Simulation summary

rhombohedral InLi2Mg2 in R-3m (wavelength: 300, thickness: 10) was studied in r²SCAN, from the optical spectrum, where its plasma energy of the free electrons equals 5.53 eV.